At the DFT-r2SCAN level, cubic Al1 C1 Tc3 (Pm3̄m, #221) shows an E_f of -0.04 eV atom⁻¹.
According to DFT-r2SCAN, orthorhombic Cr1 Cs2 O3 (Cmcm, #63) has an E_f of -1.93 eV atom⁻¹.
At the r2SCAN+rVV10 level, rhombohedral As2 Au3 Na1 Rb2 (R3̄m, #166) shows an E_f of -0.50 eV atom⁻¹.
At the DFT-r2SCAN level, BaRhSn (P63/mmc) shows an E_f of -0.55 eV atom⁻¹.